crystal & space group & system & functional & result \\
\hline
rock-salt AgCl & Fm-3m & -1.5% uniaxial strain along [110] & DFT-PBEsol & energy relative to the unstrained cell 0.247 meV/atom; uniaxial stress, positive in tension -0.245 GPa \\
CGe3Ru4 & R3 & uniaxially strained by +1.5% along [0001], zero transverse strain & DFT-PBE & energy relative to the unstrained cell 2.920 meV/atom; uniaxial stress, positive in tension 4.546 GPa \\
FeMnNiPt & Pmmm & +3% axial strain in the [001] direction & MACE-MPA-0 (machine-learned potential) & energy relative to the unstrained cell 4.287 meV/atom; uniaxial stress, positive in tension 3.778 GPa \\
ordered Sn0.5Ge0.5 & C2/m & (001) plane strained biaxially by +0.75% & PET-OMAD-S (machine-learned potential) & energy relative to the unstrained cell 0.799 meV/atom; mean in-plane stress, positive in tension 0.750 GPa \\